formula  system  functional  remark  kinetic energy of the projectile (at 149.2 fs) [eV]  kinetic energy of the projectile (at 179.2 fs) [eV]  kinetic energy of the projectile (at 215.2 fs) [eV]  kinetic energy of the projectile (at 251.2 fs) [eV]  kinetic energy of the projectile (at 323.2 fs) [eV]  kinetic energy of the projectile (at 359.2 fs) [eV]
bare Pt(111) surface  one impact of a neutral 4 eV Xe atom, incident at 45° from the normal, on a line that passes 0.88 Å from Pt at the top and 1.29 Å from Pt at the top, slab at 0 K, depths below the host's highest atom, negative above it  r2SCAN molecular dynamics  one trajectory, not a mean  1.65  1.69  2.10  2.22  2.19  2.16